Within r2SCAN, Mo diffusion along the Σ5 (001) twist grain boundary in fcc Rh (remark: this method missed its lab check) is found to have a vacancy-mediated migration barrier of substitutional Mo on Rh sites along [310], as an Mo–vacancy pair of 0.92 eV, a vacancy-mediated migration barrier of substitutional Mo on Rh sites along [$\bar{1}$30], as an Mo–vacancy pair of 0.95 eV, a Mo interstitial(cy) migration barrier along [310] of 0.86 eV and a Mo interstitial(cy) migration barrier along [$\bar{1}$30] of 0.86 eV.